Simulation summary

formula & case & theory & remark & result \\
\hline
bare monoclinic ZrO2(-111) & F atom (bonded to Xe, and to Zr of the surface) of intact adsorbed XeF2, coverage 0.75 per nm² & PBEsol ΔSCF on r2SCAN+rVV10 geometries & not checked against measurements; at best metastable, as a reacted form is lower; less sure, as electrons probably drifted into a level that the hole pulls down & chemical shift ΔE$_{b}$ of the fluorine 1s binding energy relative to fluorine bonded to xenon in XeF$_{2}$ vapour -1.04 eV \\
pristine TiN (100) facet & F atom (bonded to C, and to Ti of the surface; one of 2 alike) of intact adsorbed CF2, coverage 0.86 × 10¹⁴ cm⁻² & RPBE ΔSCF on r2SCAN+rVV10 geometries & not checked against measurements & F 1s BE shift (after adding the work function of the surface without adsorbates, reference: F attached to C in CF$_{2}$ vapor) -6.44 eV \\
(110) surface of tungsten with a 2×1 superstructure of oxygen in threefold hollows at half-monolayer coverage & F atom (in F5Mo; bonded to Mo; F-Mo 1.85 Å; one of 2 alike) of reacted MoF6 (split into F5Mo (on O and W) and F (on W)), coverage 0.88 × 10¹⁴ cm⁻² & PBEsol ΔSCF on r2SCAN+rVV10 geometries & not checked against measurements; other products may be lower & F 1s BE shift (after adding the work function of the surface without adsorbates, reference: F attached to Mo in MoF$_{6}$ vapor) -4.10 eV \\
CH$_{3}$-terminated Si(111) (one CH$_{3}$ per surface Si atom) & F atom (bonded to Si of the surface) of reacted ClF3 (split into ClF (with no bond to the surface), CH3F (with CH3 from the slab, with no bond to the surface) and F (on Si)), coverage 0.87 × 10¹⁴ cm⁻² & HSE06 ΔSCF on r2SCAN+rVV10 geometries & not checked against measurements; other products may be lower & F 1s core-level shift vs. the mean of the 3 F atoms bonded to Cl in gas-phase ClF$_{3}$ -3.64 eV \\
bare cubic TaN(100), distorted & F atom (bonded to C; one of 2 alike) of intact adsorbed CHF3, coverage 0.65 per nm² & PBEsol ΔSCF on r2SCAN+rVV10 geometries & not checked against measurements; the thin slab distorts; the surface is metastable, as it has a lower form; the slab is probably too thin, so it may be 0.4 eV off; the hole is probably overscreened in this small cell & F 1s BE shift (after adding the work function of the surface without adsorbates, reference: F attached to C in CHF$_{3}$ vapor) -1.35 eV \\
hydroxylated wurtzite ZnO(0001), with 5.6 bridging OH per nm² & F atom (in ClF2; bonded to Cl; accepting an H bond from O) of reacted ClF3 (split into ClF2 (on O and Zn) and F (on Zn)), coverage 0.92 per nm² & PBEsol ΔSCF on r2SCAN+rVV10 geometries & not checked against measurements; the slab has an unscreened polarization field; other products may be lower; less sure, as electrons probably drifted into a level that the hole pulls down & F 1s core-level shift vs. the mean of the 3 F atoms bonded to Cl in gas-phase ClF$_{3}$ -5.15 eV \\
trimethylsilylated α-cristobalite SiO$_{2}$(101) (2.4 OSiMe3/nm², 2.4 OH/nm²) & F atom (in F2Si; bonded to Si; one of 2 alike) of reacted SiF2 (turned into CH3F2Si (with CH3 from the slab, on Si)), coverage 0.61 × 10¹⁴ cm⁻² & PBEsol ΔSCF on r2SCAN+rVV10 geometries & not checked against measurements; one of several forms of this termination; other products may be lower & chemical shift ΔE$_{b}$ of the fluorine 1s binding energy relative to fluorine bonded to silicon in SiF$_{2}$ vapour -1.96 eV \\
bare C54-phase TiSi$_{2}$(001) & F atom (bonded to Ti; one of 2 alike) of intact adsorbed TiF4, coverage 0.64 × 10¹⁴ cm⁻² & RPBE ΔSCF on r2SCAN+rVV10 geometries & not checked against measurements; the thin slab distorts; the surface is metastable, as it has a lower form & F 1s BE shift (after adding the work function of the surface without adsorbates, reference: F attached to Ti in TiF$_{4}$ vapor) -5.04 eV \\
pristine Rh(111) & F atom (bonded to Ta, and to Rh of the surface; one of 2 alike) of intact adsorbed TaF5, coverage 1.01 × 10¹⁴ cm⁻² & RPBE ΔSCF on r2SCAN+rVV10 geometries & not checked against measurements & ΔE$_{B}$(F 1s) + Φ(adsorbate-free surface), relative to the average over 5 F bonded to Ta in gaseous TaF$_{5}$ -3.90 eV \\
bare Pt(111) & F atom (bonded to Pt of the surface; F-surface Pt 1.95 Å) of reacted ClF3 (split into ClF (on Pt) and 2 × F (on Pt)), coverage 0.94 per nm² & PBEsol ΔSCF on r2SCAN+rVV10 geometries & not checked against measurements; other products may be lower & ΔE$_{B}$(F 1s) + Φ(adsorbate-free surface), relative to the average over 3 F bonded to Cl in gaseous ClF$_{3}$ -5.82 eV \\
bare anatase-phase TiO$_{2}$ (101) substrate & F atom (bonded to Xe) of intact adsorbed XeF2, coverage 0.86 × 10¹⁴ cm⁻² & HSE06 ΔSCF on r2SCAN+rVV10 geometries & not checked against measurements; at best metastable, as a reacted form is lower; less sure, as electrons probably drifted into a level that the hole pulls down & chemical shift ΔE$_{b}$ of the fluorine 1s binding energy relative to fluorine bonded to xenon in XeF$_{2}$ vapour -0.18 eV \\
amorphous Al2O3 with 7.2 OH per nm² & F atom (bonded to Al of the surface; accepting an H bond from O; one of 2 alike) of reacted ClF3 (split into ClFO (with O from the slab, with no bond to the surface) and 2 × F (on Al)), coverage 0.90 per nm² & PBEsol ΔSCF on r2SCAN+rVV10 geometries & not checked against measurements; one small patch, and a learned potential made the glass; the surface is metastable, as it has a lower form; other products may be lower & F 1s core-level shift vs. the mean of the 3 F atoms bonded to Cl in gas-phase ClF$_{3}$ -4.21 eV \\
beta-Si$_{3}$N$_{4}$ (0001) (clean surface) & F atom (bonded to Si of the surface; F-surface Si 1.58 Å) of reacted SF6 (split into F2S (on N) and 4 × F (on Si)), coverage 0.67 × 10¹⁴ cm⁻² & HSE06 ΔSCF on r2SCAN+rVV10 geometries & not checked against measurements; the surface is metastable, as it has a lower form; other products may be lower & chemical shift ΔE$_{b}$ of the fluorine 1s binding energy relative to fluorine bonded to sulfur in SF$_{6}$ vapour -3.75 eV \\
clean hexagonal La$_{2}$O$_{3}$(0001) & F atom (bonded to 3 La of the surface) of reacted HF (split into F (on La) and H (on O)), coverage 0.83 × 10¹⁴ cm⁻² & PBEsol ΔSCF on r2SCAN+rVV10 geometries & not checked against measurements; other products may be lower; a little less sure, as it converged slowly & chemical shift ΔE$_{b}$ of the fluorine 1s binding energy relative to fluorine bonded to hydrogen in HF vapour -6.25 eV \\
beta-Ga$_{2}$O$_{3}$ (010) (clean surface) & F atom (bonded to 2 Ga of the surface) of reacted HF (split into F (on Ga) and H (on O)), coverage 0.73 × 10¹⁴ cm⁻² & HSE06 ΔSCF on r2SCAN+rVV10 geometries & not checked against measurements; the surface is metastable, as it has a lower form; other products may be lower & chemical shift ΔE$_{b}$ of the fluorine 1s binding energy relative to fluorine bonded to hydrogen in HF vapour -2.96 eV \\
bare, unpassivated (001) surface of the monoclinic polymorph of HfO$_{2}$ & F atom (in C4F4; bonded to C; F-C 1.30 Å) of reacted hexafluorobutadiene (split into C4F4 (on Hf and O) and 2 × F (on Hf)), coverage 0.95 × 10¹⁴ cm⁻² & PBEsol ΔSCF on r2SCAN+rVV10 geometries & not checked against measurements; the surface is metastable, as it has a lower form; other products may be lower & core-level F 1s binding-energy shift relative to F bonded to C in gaseous C$_{4}$F$_{6}$, F-C 1.31 Å -0.82 eV \\
clean Si$_{0.5}$Ge$_{0.5}$(100)-p(2×2) with buckled dimers & F atom (bonded to Si of the surface; F-surface Si 1.62 Å) of reacted XeF2 (split into Xe (with no bond to the surface) and 2 × F (on Si)), coverage 0.82 × 10¹⁴ cm⁻² & PBEsol ΔSCF on r2SCAN+rVV10 geometries & not checked against measurements; one random arrangement of the alloy; other products may be lower & chemical shift ΔE$_{b}$ of the fluorine 1s binding energy relative to fluorine bonded to xenon in XeF$_{2}$ vapour -1.46 eV \\
4H-carborundum & F–Ti complex (F$_{i}$–Ti$_{Si}$), 4H polytype, charge +1, on the Si site with 4 C at 1.88 to 1.89 Å, atom: F with 1 C at 1.45 Å and 1 Ti at 1.86 Å, part of the defect & PBEsol ΔSCF on r2SCAN geometries & such values missed their lab check, which had only other elements & ΔE$_{B}$(F 1s) relative to F_C (q = +1) -0.20 eV \\
fluorinated bixbyite Y$_{2}$O$_{3}$(111) surface (3.1 bridging F/nm²) & F atom (in C5HF6O2; bonded to C, and to Y of the surface) of reacted hexafluoroacetylacetone (enol) (split into C5HF6O2 (on Y) and H (on O)), coverage 0.52 × 10¹⁴ cm⁻² & HSE06 ΔSCF on r2SCAN+rVV10 geometries & not checked against measurements; other products may be lower & core-level F 1s binding-energy shift (relative to F bonded to C in gaseous Hhfac, F-C 1.35 Å) -1.14 eV \\
pristine InP (110) facet & F atom (bonded to In of the surface) of reacted NF3 (split into N (on In and P), 2 × F (on P) and F (on In)), coverage 0.68 × 10¹⁴ cm⁻² & PBEsol ΔSCF on r2SCAN+rVV10 geometries & not checked against measurements; other products may be lower & chemical shift ΔE$_{b}$ of the fluorine 1s binding energy relative to fluorine bonded to nitrogen in NF$_{3}$ vapour -7.07 eV \\
hafnon (hafnium(IV) silicate) & vacancy–F complex (V$_{O}$–F$_{O}$), charge +3, atom: F with 2 Hf at 2.09 to 2.20 Å and 2 O at 2.40 to 2.53 Å, part of the defect & PBEsol ΔSCF on r2SCAN geometries & such values missed their lab check, which had only other elements & ΔE$_{B}$(F 1s) relative to F_O (q = +1) -2.48 eV \\
pristine Cu(100) & F atom (bonded to 2 Cu of the surface; one of 2 alike) of reacted NF3 (split into FN (on Cu) and 2 × F (on Cu)), coverage 0.99 × 10¹⁴ cm⁻² & r2SCAN ΔSCF on r2SCAN+rVV10 geometries & not checked against measurements; other products may be lower & F 1s BE shift (after adding the work function of the surface without adsorbates, reference: F attached to N in NF$_{3}$ vapor) -7.41 eV; F 1s BE shift, initial-state part (adsorbate-free surface WF added, reference: F bonded to N in gas-phase NF$_{3}$) -3.72 eV; F 1s BE shift due to final-state effects, referenced to F bound to N in NF$_{3}$ vapor (WF of the adsorbate-free surface added to the BE) -3.69 eV \\
(3OH + H$_{2}$O)/GaN(0001) with one adsorbate on each top-layer Ga & F atom (in F6Mo; bonded to Mo; accepting an H bond from O; one of 4 alike) of reacted MoF6 (turned into F6MoO (with O from the slab, on Ga)), coverage 0.95 × 10¹⁴ cm⁻² & PBEsol ΔSCF on r2SCAN+rVV10 geometries & not checked against measurements; the slab has an unscreened polarization field; the surface is metastable, as it has a lower form; other products may be lower & chemical shift ΔE$_{b}$ of the fluorine 1s binding energy relative to fluorine bonded to molybdenum in MoF$_{6}$ vapour -3.27 eV \\
fluorite calcium difluoride & H–Y complex (H$_{i}$–Y$_{Ca}$), charge 0, atom: F with 3 Ca at 2.26 to 2.40 Å and 1 Y at 2.28 Å, 2.3 Å from the defect & PBEsol ΔSCF on r2SCAN geometries & such values missed their lab check, which had only other elements & F 1s core-level shift (CLS) referenced to the ideal bulk crystal 0.29 eV \\